## SrCaAl4O8 (space group Imm2)
r²SCAN results
formation energy: -3.32 eV/atom

## SrMn2As2 (space group I4/mmm)
r²SCAN results
calculated band gap: 0.52 eV

## fcc copper
r²SCAN results
formation energy: 0.00 eV/atom

## Hg2ZnTe3 (space group Imm2)
r2SCAN+rVV10 results
volume: 32.3 Å³/atom